Crystal & Symmetry & System & Method & Remark & Formation energy relative to that of Mg's most stable site (extreme Cu-rich limit, where a native defect costs no energy) [eV] & Formation energy relative to that of Mg's most stable site (extreme Al-rich limit, where a native defect costs no energy) [eV] & Formation energy relative to that of Mg's most stable site (chemical potentials midway between their two extremes) [eV] \\
\hline
AlCu & C2/m & Mg_Al, Al(4i) site with d_NN = 2.43 Å (to Cu), cell angle β = 125° & RPBE & not checked against measurements & 0.00 & 0.00 & 0.00 \\